r2SCAN meta-GGA gives the (100) surface plane of SrTeF6 (C2/m) (8.9 Å film) an IP of 7.75 eV. r2SCAN+D3(BJ) predicts that the (100) surface plane of CaY2As2 (P4/mbm) (7.8 Å film) has an IP of 3.38 eV. r2SCAN meta-GGA gives the (100) surface plane of Sn2Te5 (C2/m) (5.8 Å film) an IP of 4.83 eV. HSE06 hybrid DFT gives the (100) surface plane of MgZn2S2Te (Imm2) (10.0 Å film) an IP of 5.70 eV. r2SCAN meta-GGA gives the (100) surface plane of BaYNO (Pca21) (7.1 Å film) an IP of 2.63 eV. SCAN+rVV10 gives the (11-20) surface plane of BaGaAl (P-6m2) (4.4 Å film) an IP of 2.88 eV. r2SCAN+D3(BJ) predicts that a sheet of AuI (C2/m) (1 layer) has an IP of 5.04 eV. r2SCAN meta-GGA predicts that the (001) surface of Ti2GeO6 (P42/mnm) (13.2 Å film) has an IP of 6.10 eV.